- TiIrSi (Pnma), at 5 GPa: r2SCAN longest Si bond length in the first coordination shell 2.697 Å, ΔV/V -2.105 %
- SnSi4C3Ge2 (Imm2): r2SCAN+rVV10 longest Si bond length in the first coordination shell 1.916 Å
- La$_2$Rh$_2$SiGeN$_2$ (Imma): r2SCAN longest Si bond length in the first coordination shell 1.766 Å
- Zn$_2$Si$_2$PSb$_2$As (C2), biaxial ε$_∥$ = +3%, (001) plane: HSE06 longest Si bond length in the first coordination shell 2.596 Å, strain perpendicular to the (001) plane -2.025 %